[r2SCAN+rVV10] unsupported MgO(100) film (NaCl structure, Fm-3m, 8 cation layers), 2×2 cell, with 1 × (O replaced by 2 F) on each face per 35 Å² cell (remark: not checked against measurements; the k-mesh can miss a band edge): mean IE of the two faces = 7.03 eV, mean electron affinity of the two faces = 2.25 eV, calculated band-gap energy (counting any surface states) = 4.78 eV
[PBE0-D3(BJ)] gas-phase reaction In(OMe)3 + HF → InF(OMe)2 + MeOH (remark: not checked against measurements): reaction enthalpy at 298 K = -35.8 kJ mol⁻¹, reaction entropy at 298 K and 1 bar = 40 J/(mol K)
[r2SCAN-D4//ωB97X-D3(BJ)] e + RuCl2(CO) → CO + RuCl2+ + 2e (dissociative ionization, gas phase) (remark: not checked against measurements): thermochemical threshold at 0 K = 11.13 eV
[r2SCAN+rVV10] bare W(110), (cyclopentadienyl)tris(dimethylamido)hafnium adsorbed on a full inhibitor layer of aniline (bound by aniline → C6H6N* + ½ H2; 2.0 per nm²), 1.48 nm² cell (remark: its electronic state is in doubt): d_min(H_molecule–W_surface) = 2.94 Å, elevation of the precursor's Hf above the highest non-hydrogen atom of the undisturbed layer = 3.3 Å, sum of the Bader net atomic charges over the adsorbed molecule = -0.05 e
[HISS] regular Si-O bond near the interface of SiO2 on Si0.5Ge0.5(001) strained to Si, 0.6 Å into the Si0.5Ge0.5 from interface 1, total charge 0, reaction: Si-O + H2 → Si-H + H-O (remark: one path at one site in one model; not checked against measurements): E_TS relative to neutral site + H2(g) = 2.70 eV, formation energy of the final state from the neutral site and gas-phase H2 = 1.84 eV
[r2SCAN+rVV10] amorphous SiO2 with a surface OH density of 4.1 nm⁻², band of the Si-O stretch of O bonded to Hf and Si (mixed with the antisymmetric Hf-O stretch of O bonded to Hf and Si; the 3rd highest in wavenumber of 3 such; one mode per cell) at the reacting site after the step O-H* + (O)2HfCl2* → (O)3HfCl* + HCl (earlier: HfCl4 binds at O-H and loses Cl as HCl, then the grafted group loses Cl as HCl to another O-H), lateral cell size 1.5 nm² (remark: such values missed their lab check in r2SCAN+rVV10; one small patch, and a learned potential made the glass; the product may have lower forms): vibrational frequency in the harmonic approximation = 928 cm^-1, harmonic vibrational frequency upon H-to-D isotopic substitution = 927 cm^-1
[LAK on r2SCAN geometries] amorphous In-Ga-Zn oxide (In:Ga:Zn = 1:1:2), O atom (bonded to 2 In and 2 Zn; 3.97 Å from the defect) at interstitial H (charge +1; as a hydroxyl; nearest metals Zn at 2.2 Å, Zn at 2.5 Å, In at 2.6 Å, In at 2.8 Å and In at 2.8 Å) (remark: such values missed their lab check; a learned potential made the glass; the sign means little, as η is near 1): electric quadrupole coupling constant C_Q of the O-17 nucleus = 1.18 MHz
[a collision-limit estimate on PBE0-D3(BJ)] the gas-phase reaction [CoCl2]2 → 2 CoCl2 (remark: not checked against measurements; a ground state's spin is unsure): upper bound on log10(k∞/s⁻¹) at 200 °C = 3.1, upper bound on log10(k∞/s⁻¹) at 300 °C = 5.6, upper bound on log10(k∞/s⁻¹) at 400 °C = 7.4